Compound  Case  Theory  Remark  Result
Co(CO) adsorbate on the silicon-terminated (111) face of CoSi₂ already covered by 16.1 additional silicon atoms per square nanometer  lateral cell area: 1.12 nm²  rev-vdW-DF2  -  closest Co(ads)–Si(surf) contact 2.16 Å; cobalt–carbon bond length in the adsorbate 1.77 Å; carbon–oxygen bond length in the adsorbate 1.16 Å
atomic Co adsorbed on Co/Si-terminated CoSi(100) precovered with 8.5 SiCl per nm²  lateral cell area: 1.17 nm²  rev-vdW-DF2  the layer rearranges into a higher form than its reference, and a lower one may exist; the search may have missed a lower arrangement of the layer  closest Co(ads)–Si(surf) contact 2.17 Å; minimum Co-Co bond length between adsorbate and surface 2.53 Å